Simulation summary

an O vacancy near the interface of SiO2 on GaN(1-100) (5.4 Å into the amorphous SiO2 from interface 1, at a site bonded to 2 Si) was studied in HSE06 (remark: one site in one model; this method missed its lab check), where its E<sub>t</sub> − E<sub>v</sub> (+2/0), GaN equals 0.90 eV, its trap depth below the GaN conduction band edge, +2/0 transition equals 2.31 eV, its (+2/0) charge transition level above the VBM of amorphous SiO<sub>2</sub> equals 1.96 eV and its (+2/0) charge transition level below the CBM of amorphous SiO<sub>2</sub> equals 5.51 eV. Within HISS, an O vacancy with added H and F near the interface of Al2O3 on GaN(0001) (0.8 Å into the amorphous Al2O3 from interface 1, the Ga face, (0001), of GaN against Al2O3) (remark: one site in one model; a metastable level in HSE06; the same calculation in HSE06 missed its lab check) is found to have an E<sub>t</sub> − E<sub>v</sub> (+2/+1), GaN of 3.78 eV and an E<sub>t</sub> − E<sub>v</sub> (+1/0), GaN of 1.87 eV.